With r²SCAN, we obtain for the hexagonal MnPtGa (0001) surface in P6_3/mmc (top layer a half-occupied layer of Mn, then PtGa) a surface energy of 1.25 J/m2.
Calculations on the (121) surface of scandium copper germanide Sc3Cu4Ge4 in Immm (top layer Cu, then Ge) with r²SCAN yield a surface energy of 1.31 J/m2.
Calculations on the (110) surface of Y3GaS6 in Cmc21 (ending in S over Y) with r²SCAN yield a surface energy of 0.63 J/m2.
Calculations on the ordered inverse spinel magnesium indium oxide (210) surface in P4_122 (top layer a half-occupied layer of Mg2O4, then MgIn3O4) with r²SCAN yield a surface energy of 1.42 J/m2.